α-Al$_{2}$O$_{3}$, complex formed by Mg replacing Al and Zn replacing Al, charge +1, spin 3/2, about C1 symmetry, nucleus: O with 3 Al at 1.88 to 1.99 Å and 1 Zn at 2.07 Å, 4.72 Å from the atom with the most spin | DD-PBE0 on HSE06 geometries | ¹⁷O A$_{iso}$ -12.1 MHz | ¹⁷O anisotropic hfi parameter (A∥ − a)/2 -14.8 MHz | ¹⁷O C$_{Q}$ -4.87 MHz | spin-up minus spin-down electron count in the atom's Voronoi cell 0.262 electrons
m-HfO$_{2}$, complex formed by S replacing O and Sc replacing Hf, charge 0, spin 1/2, on the O site with 3 Hf at a mean 2.08 Å, about C1 symmetry, nucleus: O with 2 Hf at 2.04 to 2.07 Å and 1 Sc at 2.25 Å, 2.35 Å from the atom with the most spin | PBEsol on HSE06 geometries (remark: this charge is never the stable one) | ¹⁷O A$_{iso}$ -38.4 MHz | ¹⁷O anisotropic hfi parameter (A∥ − a)/2 -40.6 MHz | ¹⁷O C$_{Q}$ -3.22 MHz | spin-up minus spin-down electron count in the atom's Voronoi cell 0.258 electrons
HfZrO$_{4}$ (space group #7), Rh replacing Hf, polar orthorhombic phase, Hf and Zr in alternate (001) planes, charge +1, spin 1, about C1 symmetry, nucleus: O with 1 Rh at 2.04 Å, 2 Zr at 2.14 to 2.27 Å and 1 Hf at 2.40 Å, 2.04 Å from the atom with the most spin | r2SCAN on HSE06 geometries (remark: in a test radical the isotropic part was over 25% off the all-electron value) | ¹⁷O A$_{iso}$ -10.6 MHz | ¹⁷O anisotropic hfi parameter (A∥ − a)/2 -7.20 MHz
m-ZrO$_{2}$, Se replacing O, charge +1, spin 1/2, on the O site with 3 Zr at a mean 2.09 Å, about C1 symmetry, nucleus: O with 4 Zr at 2.14 to 2.36 Å, 2.96 Å from the atom with the most spin | HSE (remark: this charge is never the stable one) | ¹⁷O A$_{iso}$ -9.34 MHz | ¹⁷O anisotropic hfi parameter (A∥ − a)/2 -2.71 MHz | ¹⁷O C$_{Q}$ -0.91 MHz | EFG asymmetry parameter η 0.73 | spin-up minus spin-down electron count in the atom's Voronoi cell 0.018 electrons | s-orbital spin population in the atom's PAW sphere 0.001 electrons
Ge, complex formed by a substitutional N dopant and O in an interstitial position, at the measured lattice, charge 0, spin 1/2, about C1 symmetry, nucleus: O with 2 Ge at 1.77 to 1.80 Å, part of the defect, 3.48 Å from the atom with the most spin | HSE (remark: rough, as it's sensitive to the k-mesh) | ¹⁷O A$_{iso}$ -2.67 MHz | ¹⁷O anisotropic hfi parameter (A∥ − a)/2 -0.74 MHz
rutile GeO$_{2}$ (space group #136), Zn replacing Ge, charge -1, spin 1/2, about D2h symmetry, nucleus: O with 3 Ge at 1.87 to 1.91 Å, 4.43 Å from the atom with the most spin, mean of 8 alike | r2SCAN on HSE06 geometries (remark: in a test radical the isotropic part was over 25% off the all-electron value) | ¹⁷O A$_{iso}$ -2.45 MHz | ¹⁷O anisotropic hfi parameter (A∥ − a)/2 -3.07 MHz
alpha-quartz SiO2 (space group P3221), As on Si's site next to Ga on Si's site, charge -1, spin 1/2, about C1 symmetry, nucleus: O with 1 Si at 1.62 Å and 1 As at 1.75 Å, 1.75 Å from the atom with the most spin | DD-PBE0 on HSE06 geometries (remark: this charge is never the stable one) | ¹⁷O A$_{iso}$ -37.1 MHz | ¹⁷O anisotropic hfi parameter (A∥ − a)/2 -6.83 MHz | ¹⁷O C$_{Q}$ -7.89 MHz | spin-up minus spin-down electron count in the atom's Voronoi cell 0.036 electrons
ZnO, Pd replacing Zn, charge -1, spin 1/2, about Cs symmetry, nucleus: O with 3 Zn at 1.93 Å and 1 Pd at 2.31 Å, 2.31 Å from the atom with the most spin | DD-PBE0 on HSE06 geometries | ¹⁷O A$_{iso}$ -49.7 MHz | ¹⁷O anisotropic hfi parameter (A∥ − a)/2 -11.5 MHz | ¹⁷O C$_{Q}$ 1.47 MHz | spin-up minus spin-down electron count in the atom's Voronoi cell 0.067 electrons
MgO (space group Fm-3m), Sc on Mg's site, charge 0, spin 1/2, about D4h symmetry, nucleus: O with 5 Mg at 2.02 to 2.11 Å and 1 Sc at 2.21 Å, 2.21 Å from the atom with the most spin, mean of 4 alike | HSE | ¹⁷O A$_{iso}$ 1.42 MHz | ¹⁷O anisotropic hfi parameter (A∥ − a)/2 -4.36 MHz | ¹⁷O C$_{Q}$ -0.75 MHz | EFG asymmetry parameter η 0.22 | spin-up minus spin-down electron count in the atom's Voronoi cell 0.040 electrons | p-orbital spin population in the atom's PAW sphere 0.010 electrons
cubic Y2O3 (space group Ia-3), Bi on Y's site, charge -3, spin 1/2, on the Y site with 6 O at a mean 2.28 Å, about C1 symmetry, nucleus: O with 3 Y at 2.20 to 2.26 Å and 1 Bi at 2.36 Å, 2.36 Å from the atom with the most spin | PBEsol on HSE06 geometries (remark: this charge is never the stable one) | ¹⁷O A$_{iso}$ -14.0 MHz | ¹⁷O anisotropic hfi parameter (A∥ − a)/2 -7.57 MHz | ¹⁷O C$_{Q}$ -2.85 MHz | spin-up minus spin-down electron count in the atom's Voronoi cell 0.063 electrons
β-Ga$_{2}$O$_{3}$ (space group #12), complex formed by Li replacing Ga and S replacing O, charge +1, spin 1/2, on the Ga site with 4 O at a mean 1.84 Å and the O site with 3 Ga at a mean 1.91 Å, about C1 symmetry, nucleus: O with 1 Li at 1.79 Å and 2 Ga at 1.79 to 1.84 Å, 2.78 Å from the atom with the most spin | HSE (remark: this charge is never the stable one) | ¹⁷O A$_{iso}$ -8.65 MHz | ¹⁷O anisotropic hfi parameter (A∥ − a)/2 -5.31 MHz | ¹⁷O C$_{Q}$ -5.74 MHz | EFG asymmetry parameter η 0.64 | spin-up minus spin-down electron count in the atom's Voronoi cell 0.031 electrons | s-orbital spin population in the atom's PAW sphere 0.001 electrons
HfSiO4 (space group I41/amd), Si on Hf's site next to a vacancy of O, charge -1, spin 1/2, about C1 symmetry, nucleus: O with 1 Si at 1.61 Å and 1 Hf at 2.16 Å, 2.38 Å from the atom with the most spin | r2SCAN on HSE06 geometries (remark: in a test radical the isotropic part was over 25% off the all-electron value) | ¹⁷O A$_{iso}$ -95.9 MHz | ¹⁷O anisotropic hfi parameter (A∥ − a)/2 -8.25 MHz